DFT results

An isolated [100] wire in vacuum, 1.52 nm in diameter, of ScAl (Pm-3m) (32 atoms/cell, cell formula Al$_{16}$Sc$_{16}$) was studied in RPBE on rescaled r2SCAN geometries, where its DOS at E$_F$ equals 0.600 states/(eV atom).
The point defect Mn$_\text{Zn}$ in MgZnSe$_2$ (P-4m2) (ordered alloy, under the most favorable growth conditions for the defect, Δμ_Mn = -1.79 eV and Δμ_Zn = -1.46 eV relative to the elemental phases) was studied in r2SCAN+rVV10 with HSE06 band edges (remark: not converged with the cell's size; not checked against measurements), where its defect formation energy at the valence band maximum (q = +1) equals -0.14 eV.
HF-promoted aqueous Si–Br hydrolysis in Si(SiH$_3$)$_3$–Br (a model cluster for Si after halogen etching) (3 additional explicit water molecules, 1 M etchant, associative mechanism) was studied in r2SCAN-D4/SMD//B3LYP-D4 (remark: this method missed its lab check; another of the molecules may react from a side branch more easily; rough, as its top isn't a saddle), where its Gibbs free energy barrier at 25 °C (largest rise from the reactants or any preceding minimum) equals 37.8 kJ mol⁻¹ and its log10 of the reaction rate per bond in 1/s from the Eyring equation at 25 °C with 1 M etchant equals 6.2.
A Zn atom (bonded to 4 O and 1 H; to 4 O without the defect; 2.09 Å from the defect) at an O vacancy with one H 2.3 Å away (charge -1; as H on metal; the missing O was bonded to 1 In and 3 Zn; the metals nearest to the vacant site are In at 1.5 Å, Zn at 1.7 Å, Zn at 1.9 Å, Zn at 2.4 Å and Zn at 3.4 Å) in amorphous ternary oxide containing indium and zinc in a mole ratio of 1 to 1 was studied in LAK on r2SCAN geometries (remark: such values missed their lab check; a learned potential made the glass; it may ionize in a larger cell; metals trap two of the electrons, and in HSE06 such forms are almost never as stable as charge +1), where its ⁶⁷Zn C_Q equals 17.6 MHz.
The B$_\text{Al}$-Mg$_\text{Al}$ associate in aluminum nitride (charge 0, Cs symmetry, atom: the defect's B, with 3 N as neighbours) was studied in r²SCAN, where its Einstein frequency along the stiffest axis (all other atoms fixed) equals 894 cm^-1, its single-atom vibrational frequency along the axis of intermediate stiffness with all other atoms frozen equals 781 cm^-1 and its lowest vibrational wavenumber from the single-atom partial Hessian (all other atoms frozen) equals 650 cm^-1.
The 24 Ga atoms in amorphous ternary oxide containing gallium and zinc in a mole ratio of 1 to 2 (defect-free, melt-quenched sample 6) was studied in r²SCAN (remark: not checked against measurements; a learned potential made the glass), where its standard deviation of per-atom Ga 1s binding-energy shifts in the initial-state approximation equals 0.27 eV, its minimum initial-state ΔBE(Ga 1s) referenced to the average BE equals -0.77 eV and its highest Ga 1s binding energy shift from the atoms' average in the initial-state approximation equals 0.47 eV.
Within PBEsol ΔSCF on r2SCAN+rVV10 geometries, an In atom (in CH3In; bonded to C, and to 2 Si of the surface) of reacted InMe3 (split into CH3In (on Si) and 2 × CH3 (on Si)) on clean Si(111)-(2×2) adatom–rest-atom surface (0.65 nm⁻² coverage) (remark: not checked against measurements; the real surface's full reconstruction is left out; other products may be lower) is found to have a binding-energy shift ΔE$_B$ of the In 3d5/2 peak from In with 3 C neighbours in trimethylindium vapour of -1.88 eV.
An N atom (in C10H29N5Ta; bonded to 2 C and Ta; N-C 1.45 to 1.46 Å, N-Ta 1.99 Å) of reacted Ta(NMe2)5 (split into C8H23N4Ta (on N and Si), H (on N) and C2H6N (on Si)) on adsorbate-free β-Si$_3$N$_4$(0001) (0.67 nm⁻² coverage) was studied in r2SCAN+rVV10 (remark: the surface is metastable, as it has a lower form; other products may be lower), where its vertical distance above the highest heavy atom of the adsorbate-free surface equals 3.3 Å.
Within LAK on r2SCAN geometries, a Zn atom (bonded to 4 O; 3.61 Å from the defect) at interstitial H (charge +1; as a hydroxyl; nearest metals Ga at 2.4 Å, Zn at 2.5 Å, Ga at 2.5 Å, Ga at 2.6 Å and Zn at 3.3 Å) in amorphous ternary oxide containing gallium and zinc in a mole ratio of 2 to 1 (remark: such values missed their lab check; a learned potential made the glass; the sign means little, as η is near 1) is found to have a ⁶⁷Zn C_Q of 28.1 MHz.
Within r2SCAN with half a core hole, an O atom (neighbours Zn at 2.02 Å (which has 4 O), In at 2.06 Å (5 O), In at 2.16 Å (4 O), In at 2.24 Å (6 O)) in amorphous In-Zn oxide (In:Zn = 2:1) (defect-free, quenched sample 1, 1 eV broadening, energy scale calibrated to ZnO's measured peak) (remark: such values missed their lab check; a learned potential made the glass) is found to have an oxygen K-edge photoabsorption onset (defined by σ reaching 0.25 Mb) of 531.51 eV, a normalized first moment of the O K-edge XAS spectrum over 528–548 eV of 538.58 eV, a X-ray absorption peak energy E$_p$ (O K edge, 1st of 3 peaks) of 533.7 eV, a hν at the 2nd of 3 O K-edge absorption maxima of 537.3 eV and an O K-edge XANES peak position (peak 3 of 3) of 539.0 eV.
Within PBE0-D3(BJ) on r2SCAN+rVV10 geometries, one N2 molecule in a-Nb$_2$O$_5$ (at one cell's bottleneck, in a ring of 6 Nb and 6 O atoms, centred 1.72 Å from the nearest atom of the undisturbed glass, closest contact N to O 2.41 Å) (remark: not checked against measurements; a learned potential made the glass) is found to have a permeation activation energy E$_P$ (maximum along the most favorable pathway through the glass, measured from the free gas) of 1.84 eV and a diffusion activation energy E$_D$ (maximum along the most favourable pathway through the glass, measured from the most stable site) of 1.82 eV.
An O atom (bonded to 3 In and 1 Ga at 1.86 to 2.60 Å) in a-In–Ga–Zn–O with cation ratio In:Ga:Zn = 3:2:1 (defect-free, melt-quenched sample 8) was studied in r²SCAN (remark: such values missed their lab check; a learned potential made the glass), where its ¹⁷O quadrupole coupling C_Q (eQV_zz/h) equals -3.76 MHz and its quadrupole asymmetry parameter η equals 0.61.